hexagonal SrCd3Ga2 [P6/mmm, no. 191] by LDA → density of states within about 0.2 eV of the Fermi energy 0.319 states/eV per atom
rhombohedral Pd3Cu2 [R-3m, no. 166] by HISS → density of states within about 0.2 eV of the Fermi energy 0.674 states/eV per atom
tetragonal LaNiO2 [P4/mmm, no. 123], at 5 GPa by r2SCAN → density of states within about 0.2 eV of the Fermi energy 0.124 states/eV per atom, electron spin polarization in an energy window around E_F 59.05 %, maximum site-projected spin moment 0.920 μB
Fe4Ir2GaGe [P-4m2] by LAK → density of states within about 0.2 eV of the Fermi energy 0.539 states/eV per atom, electron spin polarization in an energy window around E_F -39.48 %, maximum site-projected spin moment 3.050 μB
orthorhombic NiRuCu3 [Imm2, no. 44], +3.38% shear strain between [010] and [100] by r2SCAN → density of states within about 0.2 eV of the Fermi energy 0.879 states/eV per atom, strain-induced change in total energy 5.180 meV atom⁻¹, stress in shear 4.175 GPa
rhombohedral Nb3Sb2 [R-3m, no. 166] by LDA+SOC → density of states within about 0.2 eV of the Fermi energy 0.682 states/eV per atom
monoclinic CoSe2 [C2/m, no. 12], at 6 GPa by HSE06 → density of states within about 0.2 eV of the Fermi energy 0.146 states/eV per atom
trigonal HfCo2NiSi5 [P3m1, no. 156], +1.6% uniaxial strain along [0001], other dimensions held by SOGGA → density of states within about 0.2 eV of the Fermi energy 0.387 states/eV per atom, strain-induced change in total energy 2.531 meV atom⁻¹, uniaxial normal stress (compression negative) 4.006 GPa
IrBi2 [C2/m] by HSE06 → density of states within about 0.2 eV of the Fermi energy 0.388 states/eV per atom
rhombohedral Zr5Al2C3 [R-3m, no. 166] by LDA → density of states within about 0.2 eV of the Fermi energy 0.301 states/eV per atom
hexagonal Ti5Mo [P6/mmm, no. 191] by r2SCAN+rVV10 → density of states within about 0.2 eV of the Fermi energy 1.023 states/eV per atom
tetragonal Zr5FeZn4 [P4/mmm, no. 123] by HSE06 → density of states within about 0.2 eV of the Fermi energy 0.308 states/eV per atom, electron spin polarization in an energy window around E_F 5.13 %, maximum site-projected spin moment 2.097 μB